NiSr [P6₃/mmc]
functional: r²SCAN+rVV10
normalized volume derivative of the magnetic moment, (V/M)(dM/dV): 3.28
modulus of hydrostatic compression: 28.2 GPa

Co₂LaSbN [Cmcm]
functional: r2SCAN
normalized volume derivative of the magnetic moment, (V/M)(dM/dV): 2.46
modulus of hydrostatic compression: 116 GPa

Pt₉NiCr₂ [P4/mmm]
functional: r2SCAN
normalized volume derivative of the magnetic moment, (V/M)(dM/dV): 0.85
modulus of hydrostatic compression: 238 GPa

Fe21Al2B6 [Fm-3m]
functional: r2SCAN
normalized volume derivative of the magnetic moment, (V/M)(dM/dV): 0.86
modulus of hydrostatic compression: 181 GPa

Pt₄RhNi₅ [P4/mmm]
functional: r2SCAN
normalized volume derivative of the magnetic moment, (V/M)(dM/dV): 0.96
modulus of hydrostatic compression: 232 GPa

NiDy₃Si₂ [Pnma]
functional: r2SCAN
remark: 4f moments left out
normalized volume derivative of the magnetic moment, (V/M)(dM/dV): -0.15
modulus of hydrostatic compression: 83.7 GPa

Mn₂ZrP₂ [I4/mmm]
functional: r2SCAN
normalized volume derivative of the magnetic moment, (V/M)(dM/dV): 3.19
modulus of hydrostatic compression: 126 GPa

Au₇Cr [Fm-3m]
functional: r2SCAN
normalized volume derivative of the magnetic moment, (V/M)(dM/dV): 0.16
modulus of hydrostatic compression: 146 GPa

Sm2MnGa6 [Fm-3m]
functional: r2SCAN
remark: 4f moments left out
normalized volume derivative of the magnetic moment, (V/M)(dM/dV): 1.08
modulus of hydrostatic compression: 80.4 GPa

Ga₂RhTi₅ [I4/mmm]
functional: r2SCAN
normalized volume derivative of the magnetic moment, (V/M)(dM/dV): 6.76
modulus of hydrostatic compression: 137 GPa

V2Se [C2/m]
functional: r2SCAN
normalized volume derivative of the magnetic moment, (V/M)(dM/dV): 2.89
modulus of hydrostatic compression: 79.3 GPa

InCo₂Sm [Pmma]
functional: r2SCAN
remark: 4f moments left out
normalized volume derivative of the magnetic moment, (V/M)(dM/dV): 0.63
modulus of hydrostatic compression: 88.7 GPa

PdCa₃Ba [Pm-3m]
functional: r2SCAN
normalized volume derivative of the magnetic moment, (V/M)(dM/dV): -0.08
modulus of hydrostatic compression: 24.0 GPa

IrO(PO4) [C2/c]
functional: r2SCAN
normalized volume derivative of the magnetic moment, (V/M)(dM/dV): 0.41
modulus of hydrostatic compression: 88.4 GPa

RuMn₂Ge [F-43m]
functional: r2SCAN
normalized volume derivative of the magnetic moment, (V/M)(dM/dV): 0.97
modulus of hydrostatic compression: 148 GPa

Co₆ErGe₆ [P6/mmm]
functional: r2SCAN
remark: 4f moments left out
normalized volume derivative of the magnetic moment, (V/M)(dM/dV): 9.12
modulus of hydrostatic compression: 145 GPa

V2WP3 [Pmc21]
functional: r2SCAN
normalized volume derivative of the magnetic moment, (V/M)(dM/dV): 14.5
modulus of hydrostatic compression: 171 GPa

Ta₂CrTe₆ [P-1]
functional: r²SCAN+rVV10
normalized volume derivative of the magnetic moment, (V/M)(dM/dV): 0.85
modulus of hydrostatic compression: 25.6 GPa

PtPd₂Ti₃ [P4/mmm]
functional: r2SCAN
normalized volume derivative of the magnetic moment, (V/M)(dM/dV): 0.99
modulus of hydrostatic compression: 178 GPa

V6IrAu [Pm-3]
functional: r2SCAN
normalized volume derivative of the magnetic moment, (V/M)(dM/dV): 12.4
modulus of hydrostatic compression: 198 GPa

Co₆Hf₂B [Fm-3m]
functional: r2SCAN
normalized volume derivative of the magnetic moment, (V/M)(dM/dV): 1.28
modulus of hydrostatic compression: 222 GPa

MgMnVP₂O₈F₂ [P-1]
functional: r²SCAN+U
normalized volume derivative of the magnetic moment, (V/M)(dM/dV): 0.11
modulus of hydrostatic compression: 100 GPa

La3NiAl2O9 [P321]
functional: r²SCAN+U
normalized volume derivative of the magnetic moment, (V/M)(dM/dV): 1.34
modulus of hydrostatic compression: 190 GPa

Ag₆SiF₁₂ [R-3]
functional: r2SCAN
normalized volume derivative of the magnetic moment, (V/M)(dM/dV): -0.03
modulus of hydrostatic compression: 62.0 GPa